Compound; Space group; Case; expt.; Theory; Remark; E_vac − E_CBM [eV]
trigonal IrKS2; P-3m1; (11-20) facet, 3.7 Å thick film; -; GGA-PBEsol; -; 2.93
CsRbO; R3m; (11-20) surface, 4.1 Å film; -; GGA-PBEsol; -; 1.24
Fr2ScInCl6; Fm-3m; (110) surface, 15.4 Å film; -; HSE; -; 2.44
rhombohedral TeSe2; R-3m; isolated sheet, 2L; -; DFT-LDA; -; 5.36
monoclinic aluminum orthoniobate; C2/c; (010) facet, 10.1 Å thick film; -; r²SCAN; -; 3.98
hexagonal BiCuCa; P-62m; (10-10) facet, 12.4 Å thick film; -; HISS; doubtful; 2.55
Ga5PAs2Sb2; I-4m2; (100) surface, 8.2 Å film; -; optB88-vdW; -; 4.31
B-type yttrium sesquioxide; -; (001) facet, 5.6 Å thick film; Y2O3 (Ia-3): electron affinity = 1.84 eV; HSE; -; 1.48